DFT results

Formula; System; Functional; Remark; (0/-1) charge transition level above the VBM of amorphous HfO2 [eV]; (-1/-2) charge transition level above the VBM of amorphous HfO2 [eV]
interstitial O near the interface of amorphous HfO2 on amorphous Al2O3; 4.4 Å into the amorphous HfO2 from interface 2, bonded to 1 Hf + 2 O at charge +2, bonded to 3 Hf at charge -2; HISS; "one site in one model; a metastable level in HSE06; not converged with the cell's size; the same calculation in HSE06 missed its lab check"; 2.42; 1.07